{"formula": "a free-standing (101) film of 8 cation layers cut from polar orthorhombic (Pca21) ZrO2", "case": "polar axis c, with 1 × (F⁻ added on the positive face and H⁺ added on the negative face) per 37 Å² cell", "xc": "r2SCAN+rVV10", "remark": "not checked against measurements; sensitive to the arrangement of H", "vacuum level step across the film (positive-polarization side minus negative-polarization side) [eV]": 0.66, "change in ionization potential relative to the bare film (from the bulk VBM, averaged over both surfaces) [eV]": -0.26}
{"formula": "unsupported (011) nanosheet comprising 8 cationic layers of orthorhombic Pca21-HfO2", "case": "P ∥ c, 5 H2O(ads) per face, 37 Å² cell", "xc": "PBEsol on r2SCAN+rVV10 geometries", "remark": "not checked against measurements; some molecules are loosely bound and turn easily; sensitive to the arrangement of H", "vacuum level step across the film (positive-polarization side minus negative-polarization side) [eV]": -2.28}
{"formula": "unsupported (001) nanosheet comprising 6 cationic layers of orthorhombic Pca21-Hf0.5Zr0.5O2", "case": "polar axis c, Hf and Zr in alternate planes, at +1.5% biaxial strain, with 1 × (OH⁻ added on the positive face and H⁺ added on the negative face) per 27 Å² cell", "xc": "r2SCAN on r2SCAN+rVV10 geometries", "remark": "not checked against measurements; sensitive to the arrangement of H", "vacuum level step across the film (positive-polarization side minus negative-polarization side) [eV]": 0.34}